First-principles data

DFT-PBEsol gives Cu randomly substituted for W in hexagonal WC (tungsten carbide) (space group P-6m2, hexagonal) (2.9 defects per 100 lattice sites, i.e. 6% of the W sublattice) a d_min(Cu–Cu) of 4.02 Å, a smallest separation between any copper atom and its nearest tungsten neighbour of 2.74 Å, a smallest separation between any copper atom and its nearest carbon neighbour of 2.12 Å, a d_min(W–W) of 2.80 Å, a smallest separation between any tungsten atom and its nearest carbon neighbour of 2.11 Å and a d_min(C–C) of 2.65 Å.